Simulation summary

At the DFT-r2SCAN level, ordered Mg₁.₅Zn₀.₅Si (Pn3̄m, #224) shows an energy of formation of -0.1 eV/atom.
At the DFT-PBEsol level, Sr₂PtP (Amm2, #38) shows an energy of formation of -0.9 eV/atom.
At the optPBE-vdW level, MgAgInTe₃ (Cm, #8) shows an energy of formation of -0.5 eV/atom.
At the DFT-r2SCAN level, CaLaAu₄ (Imm2, #44) shows an energy of formation of -0.8 eV/atom.
At the SevenNet-0 (machine-learned potential) level, Hf₂ZrIr₆Pt₃ (C2/m, #12) shows an energy of formation of -0.8 eV/atom.
At the DFT-r2SCAN level, ordered Ba₀.₇₅Sr₀.₂₅C₂ (C2, #5) shows an energy of formation of -0.2 eV/atom.
According to r²SCAN+rVV10, AlSiS (R3̄m, #166) has an energy of formation of -0.7 eV/atom.
According to DFT-r2SCAN, lanthanum fluoride selenide (LaSeF) (R3̄m, #166) has an energy of formation of -3.3 eV/atom.
At the MS2 level, AuGeAs (R3m, #160) shows an energy of formation of 0.1 eV/atom.
According to r²SCAN+SOC, Ba₃SrCa₂F₆ (C2/m, #12) has an energy of formation of -3.1 eV/atom.
According to DFT-PBEsol, CsLiOsO₄ (I4̄, #82) has an energy of formation of -1.4 eV/atom.
At the SCAN level, Ca₂Pd₃Ga (R3̄m, #166) shows an energy of formation of -0.9 eV/atom.